Calculated properties

formula & space group & functional & calculated band gap [eV] \\
\hline
Ge2As2O & Cmc21 & HSEsol & 1.31 \\